Calculated properties

| Crystal | Case | Theory | Remark | Result |
|---|---|---|---|---|
| Ge on Te's site in free-standing monolayer 2H-MoTe2 | - | HSE | such sites, shapes and spins missed their lab check | N_↑ − N_↓ (q = -1) 1 Bohr magnetons; separation between the Ge atom and its closest neighbour, Mo, for q = -1 2.54 Å; Bader (QTAIM) charge of the Ge atom, q = -1 -0.11 e; N_↑ − N_↓ (q = -2) 0.0 Bohr magnetons; separation between the Ge atom and its closest neighbour, Mo, for q = -2 2.64 Å; Bader (QTAIM) charge of the Ge atom, q = -2 -0.17 e |
| Ga vacancy with extra H near the interface of a-Al2O3 deposited on a-InGaZnO4 | in the amorphous InGaZnO4, 2.2 Å away from interface 1 | HSE | one site in one model; the passivant doesn't stay bonded at the defect | total spin moment in charge state 0 0.00 Bohr magnetons; minimum bond length at the H atom (H–O bond), charge state 0 0.969 Å; IAO partial charge on H (charge state 0) 0.40 e |
| Pb_S in free-standing monolayer 2H-MoS2 | - | HSE | such sites, shapes and spins missed their lab check | N_↑ − N_↓ (q = -2) 0.0 Bohr magnetons; separation between the Pb atom and its closest neighbour, Mo, for q = -2 2.93 Å; Bader (QTAIM) charge of the Pb atom, q = -2 0.34 e |
| an O vacancy near the interface of amorphous HfO2 on amorphous InGa3Zn2O8 | 0.2 Å into the amorphous HfO2 from interface 1, at a site bonded to 2 Hf + 1 In | HSE | one site in one model | total spin moment in charge state +2 0.00 Bohr magnetons; d_min(Hf-In) across the vacancy, q = +2 3.37 Å |
| an O vacancy near the interface of Al2O3 on GaN(0001) | 3.2 Å into the amorphous Al2O3 from interface 2, the N face, (000-1), of GaN against Al2O3, at a site bonded to 3 Al | HSE | one site in one model | total spin moment in charge state +1 1 Bohr magnetons; shortest Al···Al separation across the vacancy, charge state +1 3.34 Å; Hirshfeld spin on the main spin-bearing atom, Al, q = +1 0.42 Bohr magnetons |
| an N dangling bond (backed by two Si) with added H near the interface of Si3N4 on Si(001) | 0.4 Å into the amorphous Si3N4 from interface 1 | HSE | one site in one model | total spin moment in charge state 0 0.00 Bohr magnetons |
| O dangling bond (backed by one Si) near the interface of SiO2 on Si(111) | in the amorphous SiO2, 4.2 Å away from interface 1 | HSE | one site in one model | total spin moment in charge state -1 0.00 Bohr magnetons; minimum bond length at the O atom (O–Si bond), charge state -1 1.539 Å; IAO partial charge on O (charge state -1) -1.04 e |
| O-vacancy defect near the interface of an amorphous Al2O3 film on amorphous SiO2 | interface 2, depth 5.9 Å into a-SiO2, 2 silicon neighbors | HSE | one site in one model | total spin moment in charge state +1 1 Bohr magnetons; shortest Si···Si separation across the vacancy, charge state +1 3.80 Å; Hirshfeld spin on the main spin-bearing atom, Si, q = +1 0.65 Bohr magnetons |